Simulation summary

Hf4Cr3C2N5 [R3m] by PBEsol -> formation energy from the elements -1.0 eV/atom